* Hf-Au-In compound Hf4AuIn (P4/mmm, no. 123): r²SCAN reflectivity at 450 nm 53 %, reflectivity at 550 nm 55 %, reflectivity at 633 nm 54 %, reflectivity at 650 nm 53 %
* MgCuZn11 (C2/m): r²SCAN reflectivity at 450 nm 79 %, reflectivity at 550 nm 77 %, reflectivity at 633 nm 77 %, reflectivity at 650 nm 77 %
* Pt2AuGe4 (R-3m): r²SCAN reflectivity at 450 nm 60 %, reflectivity at 550 nm 57 %, reflectivity at 633 nm 64 %, reflectivity at 650 nm 65 %
* Ti-Ru-Pt compound Ti2RuPt (Cmcm, no. 63): r²SCAN reflectivity at 450 nm 54 %, reflectivity at 550 nm 52 %, reflectivity at 633 nm 54 %, reflectivity at 650 nm 55 %
* Sr2Pd3 (Immm): r²SCAN reflectivity at 450 nm 47 %, reflectivity at 550 nm 47 %, reflectivity at 633 nm 45 %, reflectivity at 650 nm 45 %
* Mg-Zn-Ga compound Mg2Zn3Ga (Cm, no. 8): r²SCAN reflectivity at 450 nm 78 %, reflectivity at 550 nm 74 %, reflectivity at 633 nm 65 %, reflectivity at 650 nm 64 %
* Sr-Ag-Au compound SrAg2Au4 (I4/mmm, no. 139): r²SCAN reflectivity at 450 nm 50 %, reflectivity at 550 nm 71 %, reflectivity at 633 nm 72 %, reflectivity at 650 nm 71 %
* Ca-Al-Sn compound CaAl2Sn2 (P-3m1, no. 164): r²SCAN reflectivity at 450 nm 61 %, reflectivity at 550 nm 53 %, reflectivity at 633 nm 51 %, reflectivity at 650 nm 51 %
* Ca-La-Co compound Ca2La2Co (P4/mmm, no. 123): r²SCAN reflectivity at 450 nm 53 %, reflectivity at 550 nm 56 %, reflectivity at 633 nm 56 %, reflectivity at 650 nm 57 %
* YSc3Pt2 (Pmc21): r²SCAN reflectivity at 450 nm 40 %, reflectivity at 550 nm 48 %, reflectivity at 633 nm 52 %, reflectivity at 650 nm 52 %
* Ca-In-Ga compound CaIn2Ga (I4/mmm, no. 139): r²SCAN reflectivity at 450 nm 75 %, reflectivity at 550 nm 74 %, reflectivity at 633 nm 78 %, reflectivity at 650 nm 78 %
* Ca-Zn-In compound CaZnIn2 (Cmcm, no. 63): r²SCAN reflectivity at 450 nm 67 %, reflectivity at 550 nm 66 %, reflectivity at 633 nm 65 %, reflectivity at 650 nm 64 %
* BaAuZn (P-6m2): r²SCAN reflectivity at 450 nm 55 %, reflectivity at 550 nm 60 %, reflectivity at 633 nm 56 %, reflectivity at 650 nm 55 %
* La-Cu-Ga compound LaCu2Ga2 (I4/mmm, no. 139): r²SCAN reflectivity at 450 nm 44 %, reflectivity at 550 nm 44 %, reflectivity at 633 nm 61 %, reflectivity at 650 nm 63 %
* BaPtGa4 (Cmcm): r²SCAN reflectivity at 450 nm 62 %, reflectivity at 550 nm 66 %, reflectivity at 633 nm 70 %, reflectivity at 650 nm 71 %
* MoAlSb (molybdenum aluminum antimonide) (I4mm, no. 107): r²SCAN reflectivity at 450 nm 51 %, reflectivity at 550 nm 53 %, reflectivity at 633 nm 52 %, reflectivity at 650 nm 51 %